First-principles data

[DFT (r2SCAN)] AgAuZnZr (F-43m, no. 216): electronic density of states at the Fermi level N(EF) = 0.34 per eV per atom